Computed values

We ran PBEsol on r²SCAN geometries on Li diffusing by the vacancy mechanism in trigonal Al3Ni2 [P-3m1] (on Al's site, paired with a vacancy of Al) (remark: not checked against measurements; the host rearranges differently round the pair and the lone vacancy; in the lowest pair an atom of Ni has filled the Al vacancy and left its own site empty) and found that its solute-vacancy binding energy (positive if they attract) is 0.23 eV.

When 2H-WS2:Cl (P63/mmc, [Cl] = 5.7×10²⁰ cm⁻³, 1.56% of S sites) (bulk layered crystal, periodic array of neutral dopants, at the undoped r2SCAN+rVV10 lattice, site symmetry m, no spin-orbit coupling) is calculated with TASK on r²SCAN+rVV10 geometries (remark: not checked against measurements; another form is close in energy, and other methods may prefer it), the energy of the conduction valley at 0.25 of the way from K to H relative to the band edge (undoped host) is 0.022 eV and the change on doping in the energy of the conduction valley at 0.25 of the way from K to H relative to the band edge is 0.055 eV.

When the bond-breaking step CH3CH2I* → CH2CH2I* + hydrogen adatom on ruthenium (0001) with a preadsorbed C2H5 density of 4.9 nm⁻² (1.02 nm² cell) is calculated with harmonic transition-state theory on RPBE//rev-vdW-DF2 (remark: an adsorbed state may be short-lived; the layer has a lower arrangement that the search missed; the barrier may be too high, as the path starts above the reactants' lowest state; the search may have missed a lower arrangement of the layer), the log10 of the backward rate constant in s⁻¹ (300 °C, per site at unit coverages) is 9.1.

We ran HISS on oxygen interstitial close to the amorphous Al2O3/amorphous SiO2 interface (4.7 Å into the amorphous Al2O3 from interface 1, bonded to 2 Al + 1 O at charge +1, bonded to 3 Al at charge -2) (remark: one site in one model; a metastable level in HSE06; includes a wider rearrangement of the stack; the defect moves or rebonds away from this site; not converged with the cell's size; its depth differs with its charge; the same calculation in HSE06 missed its lab check) and found that its transition level above valence band of amorphous Al2O3 (-1/-2) is 1.97 eV.

We ran HSE06-D3(BJ)//r²SCAN+rVV10 on the ligand transfer F* + AlCl2(CH3) → Cl* + AlFCl(CH3), which hands Cl to a top Sn atom (originally bonded to 6 F) on SnF4 (001) (1.65 nm² cell) (remark: r2SCAN+rVV10 missed its lab check on barriers; a higher saddle may lie on the way) and found that its activation barrier (from the adsorbed state) is 0.34 eV, its transition-state energy (relative to the separated reactants) is -0.80 eV, its reverse barrier (from the adsorbed products) is 0.80 eV and its overall barrier (largest rise from any state to a later one, desorption included) is 1.00 eV.

When the band of the bend of OH bonded to Si (mixed with the Si-O stretch of OH bonded to Si; the lower in wavenumber of 2 such; one mode per cell) at the reacting site after the step O-H* + SiMe3(NMe2) → O-SiMe3* + HNMe2 on OH/4H-SiC(0001) (1 ML, Si on-top sites) (1.0 nm² cell) is calculated with r²SCAN+rVV10 (remark: an idealized termination; the product may have lower forms), the harmonic wavenumber is 934 cm-1.

When a metal with a share of the trapped electrons at interstitial H (charge -1; with two electrons trapped on metals) in amorphous In-Ga-Zn-O (In:Ga:Zn = 5:1:6) is calculated with HSE06 ΔSCF on r²SCAN geometries (remark: not checked against measurements; a learned potential made the glass; most sites may ionize in a larger cell; some sites aren't minima in HSE06; most sites include a lasting rearrangement of the glass; most sites are probably less stable than at charge +1), the scatter (1σ) of the core-level In 3d binding-energy shift (over 34 sites where that is In) is 0.21 eV and the scatter (1σ) of the core-level Zn 2p binding-energy shift (over 12 sites where that is Zn) is 0.26 eV.

We ran ωB97X-D3(BJ) on an intermediate of the gas-phase ligand exchange Co(acac)2 + AlH(CH3)2 → CoH(acac) + Al(acac)(CH3)2 (quartet, with both the old and the new bonds; acac: acetylacetonate) and found that its Co-O distance (bond that the reaction breaks) is 2.00 Å, its Co-O Mayer bond order (bond that the reaction breaks) is 0.56, its Al-H distance (bond that the reaction breaks) is 1.71 Å, its Al-H Mayer bond order (bond that the reaction breaks) is 0.56, its Co-H distance (bond that the reaction forms) is 1.74 Å and its Co-H Mayer bond order (bond that the reaction forms) is 0.43.